Simulation summary

Within DFT-r2SCAN, the Ta$_{4}$CN (4 0 $\bar{1}$) surface (space group #12) is found to have a work function of 3.84 eV.

Within r²SCAN+rVV10, Bi$_{3}$TlTe$_{2}$ (space group #164) is found to have a volumetric mass density of 8.81 g/cm^3 and an atomisation energy per atom of 2.66 eV/atom.